DFT results

[r2SCAN] Ag7Al (P4/mmm), Ni on the Al site, 1 in every 4 substituted: lattice parameter a = 4.068 Å, c-axis length = 8.129 Å, mean dopant–neighbour distance over the 12 closest atoms = 2.829 Å, relative change in mean atomic volume = -0.902 %
[PET-MAD-S 1.6 (machine-learned potential)] Sc3Zn2Ga (P4/mmm), neutral Sc vacancy (next to 4 Ga and 4 Zn), 24-atom cell, from the pure elements: E_f = 1.53 eV
[r2SCAN] Ag2CdSnSSe3 (Cm): lattice parameter a = 8.344 Å, b lattice parameter = 8.452 Å, c-axis length = 7.414 Å
[HISS] Ca4YSe5 (I4/mmm), (001) slab, film thickness 14.6 Å: average DOS within approximately ±0.2 eV of the Fermi level = 0.139 states/eV per atom
[PBEsol] MgAu14Cu (P4/mmm), Zn on the Au site (site 4 of 5), 1 in every 28 substituted: average DOS within approximately ±0.4 eV of the Fermi level = 0.297 states/eV per atom
[r2SCAN+D3(BJ)] delta-Pd2Al3, (11-20) slab, film thickness 8.4 Å: workfunction = 4.78 eV
[r2SCAN+rVV10] Y2MnGa3 (P6_3/mmc), (10-10) slab, film thickness 4.8 Å: spin polarisation of the electronic states near the Fermi level = 18.46 %, largest atomic spin magnetic moment = 3.903 Bohr magnetons
[HISS] Zr5Sn3Si (P6_3/mcm), As on the Sn site, 1 in every 12 substituted: average DOS within approximately ±0.4 eV of the Fermi level = 0.409 states/eV per atom
[PET-MAD-S 1.6 (machine-learned potential)] Ba4NaAgLi2Te4F4 (I-42m): enthalpy of formation = -2.50 eV/atom
[PET-OMat-S (machine-learned potential)] CuTi2Si2 (C2/m): Hill-averaged shear modulus GH = 84.22 GPa, VRH Young's modulus = 212.1 GPa, largest normal-mode wavenumber at the simulation cell's Brillouin-zone center = 448.4 cm-1, Poisson's ratio (Voigt–Reuss–Hill average) = 0.259, polycrystalline P-wave velocity = 7.211 km/s, transverse sound velocity vt of the polycrystalline aggregate = 4.111 km/s
[LDA] Al4P3As (Pmm2), neutral vacancy on the As sublattice, simulation box of 32 atoms: total spin moment per cell = 0.926 Bohr magnetons, largest atomic spin magnetic moment = 0.208 Bohr magnetons
[r2SCAN] Ni3PtTiSi3 (Cmm2): average DOS within approximately ±0.4 eV of the Fermi level = 0.473 states/eV per atom